Simulation summary

formula	space group	case	method	remark	result
HfZrO4	Pc	Al on Zr's site, polar orthorhombic phase, Hf and Zr in alternate (001) planes, charge +1, spin 1, about C1 symmetry, nucleus: Zr with 7 O at 2.00 to 2.51 Å, 2.51 Å from the atom with the most spin	PBEsol on HSE06 geometries	a lower, rearranged state exists; the isotropic part lacks core polarization	axial ⁹¹Zr hyperfine coupling b (A∥ = a + 2b) -0.12 MHz
parallel bilayer of GaSe-type AlS on H-MoTe2 midway between AbA BccB and AbA CaaC stacking	-	stacking notation starts at the bottom, capitals mark anions, common in-plane lattice imposed on the layers	HSE06-D3(BJ) on r2SCAN+rVV10 geometries	not checked against measurements; sensitive to the layer spacing, which this method didn't relax	energy relative to AbA BccB stacking 28.02 meV per unit cell
orthorhombic Sr3Al2Si2	#71	crystal structure from r²SCAN, cell edges a, b, c in order of increasing length	HSE06	-	ballistic conductance per area (across the (111) plane) 0.222 ×10¹⁵ S/m²
CH2CN dissociation into CH2 and CN on the Si-terminated (011) surface of IrSi (lattice axes b < a < c)	-	-	rev-vdW-DF2	the barrier may be far too high, as the path may not begin at the reactant's lowest pose	C-C distance in the transition state (breaking bond) 1.86 Å; magnitude of the transition state's imaginary frequency (rigid slab) 379 cm-1; net Bader charge on the adsorbate in the transition state -1.30 e; zero-point correction to the forward barrier -0.06 eV
wz-Al0.75Sc0.25N with O impurities on 6.25% of anion lattice sites, compensated by vacancies on 2.08% of cation lattice sites	-	(0001)-oriented film at 0% biaxial strain, single Al35Sc12N45O3 special quasirandom structure, monodomain	r2SCAN+rVV10	-	clamped-ion piezoelectric constant e33 -0.48 C/m²; internal-strain part of the piezoelectric constant e33 2.53 C/m²; clamped-ion elastic constant C33 387 GPa
bixbyite In2O3	Ia-3	N on O's site next to Si on In's site, charge 0, on the In site with 6 O at 2.13 to 2.23 Å, atom: N with 1 Si at 1.72 Å and 3 In at 2.20 to 2.22 Å, part of the defect	PBEsol ΔSCF on r2SCAN geometries	such values missed their lab check	core-level N 1s binding-energy shift (relative to N on O's site at charge -1) 0.64 eV
amorphous Si3N4 surface with 4.3 NH2 nm⁻² and 4.3 NH nm⁻²	-	reaction N-H* + HfI4 → N-HfI3* + HI at a full inhibitor layer of acetic acid (bound by AcOH + NH2* → C2H3O2* + NH3; 4.3 per nm²), less one molecule per cell,, 1.16 nm² supercell, gas pressure 10 Pa	transition-state theory on r2SCAN+rVV10	not checked against measurements; its edge-sharing tetrahedra may be unusually reactive; one patch of a glass that a learned potential made; the slab has a lower form; with estimated vibrations	Arrhenius activation energy of the reaction from the adsorbed state (250 °C) 1.69 eV; log10 of the prefactor of the reaction from the adsorbed state in s⁻¹ (250 °C) 13.1; log10 of the rate constant of the reaction from the adsorbed state in s⁻¹ (250 °C) -3.2; log10 of the reaction probability per collision (250 °C) -3.8
gas-phase reaction AlH2(OEt) → AlH + EtOH	-	-	transition-state theory on CCSD(T)//PBE0-D3(BJ)	not checked against measurements	log10 of the high-pressure rate constant in s⁻¹ (200 °C) -19.6; log10 of the high-pressure rate constant in s⁻¹ (300 °C) -13.8; log10 of the high-pressure rate constant in s⁻¹ (400 °C) -9.8
cubic Ag	#225	O substituting for Ag in an off-center position	PBEsol	not checked against measurements	formation energy relative to that of O's most stable site 0.31 eV
Ru(0001) with one hcp-bound O atom per four top-layer Ru atoms (2×2 periodicity)	-	C atom (bonded to 3 H and N; C-N 1.45 Å; one of 2 alike) of intact adsorbed SiMe2(NMe2)2, 0.99 nm⁻² coverage	PBEsol ΔSCF on r2SCAN+rVV10 geometries	not checked against measurements; the hole is probably overscreened in this small cell	core-level C 1s binding-energy shift (relative to C bonded to 3 H and N in gaseous SiMe2(NMe2)2, after adding the adsorbate-free surface's work function) -0.10 eV
the reaction Mo((CH3)3CN)2(N(CH3)2)* → Mo((CH3)3CN)(N(CH3)2)* + (CH3)3CN* on Mo(110)	-	-	rev-vdW-DF2	this method missed its lab check; the saddle has no imaginary mode on a rigid slab	activation barrier from the adsorbed reactant 0.40 eV
gas-phase dissociative ionization e⁻ + SiH3(OiPr) → SiH2(OiPr) + H⁺ + 2 e⁻	-	-	CCSD(T)//ωB97X-D3(BJ)	not checked against measurements	thermochemical threshold energy at 0 K 17.53 eV